DFT results

Ni2Ga2Al (P-3m1), (11-20) surface, 8.0 Å film by DFT (PBEsol) → surface energy γ 1.6 J/m^2
GeSi₅ (R3) by HSE06 hybrid DFT → theoretical maximum gap around the Fermi energy 0.927 eV, theoretical highest occupied to lowest unoccupied eigenvalue gap 0.927 eV
SnGeSiO₆ (P312), neutral oxygen self-interstitial (Oᵢ), 27-atom cell, from the pure elements by r2SCAN meta-GGA → energy of formation 4.0 eV
Ag₆InSn (P6̄m2) by HSE06 hybrid DFT (remark: doubtful) → electronic density of states near the Fermi level (within about 0.4 eV) 0.228 states/eV per atom
RuTlF₆ (R3̄), iridium atom occupying a ruthenium lattice site (Ir_{Ru}), 1 in 4 by DFT (PBEsol) (remark: doubtful) → net spin magnetisation per cell 7 μB, largest single-site spin moment (m_max) 1.712 μB
NaReO4 (I41/a) by HSE06@PBE → theoretical E_gap 5.2 eV
Zr₄TaC₄ (I4/m) by SevenNet-0 (machine-learned potential) → cell volume per atom 14 Å³ per atom
Mn₃InGaAl (Pm) by MACE-MPA-0 (machine-learned potential) (remark: doubtful: it relaxed to a cell whose proportions differ from the given one's by over 8%) → energy of mixing ΔE_mix (reference states: Mn₃Ga₂Al and Mn₃In₂Al, both in space group Cmmm) 19.49 meV per atom